Simulation summary

formula & symmetry & expt. & functional & result \\
\hline
Sn$_2$Ba$_3$S$_7$ & P2$_1$/c, monoclinic & density = 4.12 g/cm³ (monoclinic, directly measured density) & r2SCAN+rVV10 & D$_{calc}$ 4.20 g/cm³; formation energy with respect to competing phases 9 meV per atom; cohesive energy per atom 4.49 eV per atom \\
AgHoSe$_2$ & P2$_1$2$_1$2$_1$, orthorhombic & density = 7.17 g/cm³ (orthorhombic, AgErSe2 type, X-ray) & r2SCAN+rVV10 & D$_{calc}$ 7.43 g/cm³; formation energy with respect to competing phases 12 meV per atom \\
Bi$_3$Sc$_4$Se & Cmmm, orthorhombic & - & r2SCAN+rVV10 & D$_{calc}$ 7.32 g/cm³; formation energy with respect to competing phases 43 meV per atom; cohesive energy per atom 4.47 eV per atom; total density of states (TDOS) at E$_F$ 0.33 per eV per atom \\
Rh$_5$Ta$_2$Ge & Pbam, orthorhombic & - & revTPSS & D$_{calc}$ 13.65 g/cm³; total density of states (TDOS) at E$_F$ 0.70 per eV per atom \\
La8Hf15Ir16Cu & P-4m2 & - & PBEsol & D$_{calc}$ 13.30 g/cm³; formation energy with respect to competing phases 33 meV per atom; total density of states (TDOS) at E$_F$ 0.88 per eV per atom \\
InRhCe & P-62m, hexagonal & - & r2SCAN & D$_{calc}$ 8.88 g/cm³; formation energy with respect to competing phases 34 meV per atom; cohesive energy per atom 4.72 eV per atom; total density of states (TDOS) at E$_F$ 1.54 per eV per atom \\
cubic Laves phase Fe$_2$Lu & - & - & r2SCAN & D$_{calc}$ 10.15 g/cm³; formation energy with respect to competing phases 5 meV per atom; cohesive energy per atom 4.61 eV per atom; total density of states (TDOS) at E$_F$ 1.01 per eV per atom \\
LaMg4Cu2 & P42/mnm & - & r2SCAN & D$_{calc}$ 4.09 g/cm³; formation energy with respect to competing phases 28 meV per atom; cohesive energy per atom 2.77 eV per atom; total density of states (TDOS) at E$_F$ 0.47 per eV per atom \\
tetragonal PbTeO$_3$ & - & PbTeO3 (matthiasweilite, triclinic, P-1): density = 7.314 g/cm³ (X-ray density) & r2SCAN+rVV10 & D$_{calc}$ 7.61 g/cm³; formation energy with respect to competing phases -11 meV per atom; cohesive energy per atom 4.08 eV per atom \\
FeSb$_2$O$_6$ & P4$_2$/mnm, tetragonal & - & r2SCAN & D$_{calc}$ 6.36 g/cm³; formation energy with respect to competing phases 16 meV per atom; cohesive energy per atom 4.53 eV per atom; total density of states (TDOS) at E$_F$ 0.18 per eV per atom \\
Ir$_2$AlO$_6$ & P321, trigonal & - & r2SCAN & D$_{calc}$ 9.50 g/cm³; formation energy with respect to competing phases 55 meV per atom; cohesive energy per atom 5.37 eV per atom; total density of states (TDOS) at E$_F$ 0.59 per eV per atom \\
CuIrY & Imma, orthorhombic & - & r2SCAN+rVV10 & D$_{calc}$ 11.36 g/cm³; formation energy with respect to competing phases -8 meV per atom; cohesive energy per atom 5.95 eV per atom; total density of states (TDOS) at E$_F$ 0.47 per eV per atom \\
In$_4$Cu$_3$AgTe$_8$ & P1, triclinic & - & r2SCAN+rVV10 & D$_{calc}$ 6.02 g/cm³; formation energy with respect to competing phases 2 meV per atom; cohesive energy per atom 3.21 eV per atom \\
Ba5Ta4O15 & P-3m1 & - & r2SCAN & D$_{calc}$ 7.94 g/cm³; formation energy with respect to competing phases -41 meV per atom; cohesive energy per atom 6.84 eV per atom \\
Sm$_7$LaCs$_8$Ge$_8$Se$_{32}$ & P1, triclinic & - & HSEsol & D$_{calc}$ 5.12 g/cm³; formation energy with respect to competing phases 0 meV per atom \\
ZrAgCsTe$_3$ & Cmcm, orthorhombic & - & r2SCAN+rVV10 & D$_{calc}$ 5.95 g/cm³; formation energy with respect to competing phases 29 meV per atom; cohesive energy per atom 3.83 eV per atom \\